Compound & Case & Method & Remark & Result \\
\hline
free-standing (011) slab of nonpolar orthorhombic (Pbcn) HfO$_2$ with 3 cation layers & hkl relative to a 4.9 Å × 5.7 Å × 5.2 Å cell, unpassivated & r2SCAN+rVV10 & not checked against measurements; the film left that phase as it relaxed, and what it became depends on the search & effective coordination number in cation layer 1 (counted from the surface, mean of both faces) 4.6; effective coordination number in cation layer 2 (counted from the surface, mean of both faces) 5.4 \\
free-standing ZrO$_2$ slab (parent phase: polar orthorhombic Pca21, orientation: (011), cation layers: 8) & polar direction c, strained -1.5% along both in-plane directions, compensating ions added per 37 Å² cell: 1 OH⁻ on the positive side, 1 H⁺ on the negative side & r2SCAN+rVV10 & not checked against measurements & effective coordination number in cation layer 1 (counted from the polarization's positive face) 5.6; effective coordination number in cation layer 2 (counted from the polarization's positive face) 6.5; effective coordination number in cation layer 3 (counted from the polarization's positive face) 6.8; effective coordination number in cation layer 4 (counted from the polarization's positive face) 6.7; effective coordination number in cation layer 5 (counted from the polarization's positive face) 6.7; effective coordination number in cation layer 6 (counted from the polarization's positive face) 6.7 \\